DFT results

[HSE06+D3] InYSe3 [Cm, no. 8]: average volume per atom = 29 A^3/atom
[PET-OMAD-S (machine-learned potential)] Zn4MgSe4Te [C2, no. 5]: average volume per atom = 24 A^3/atom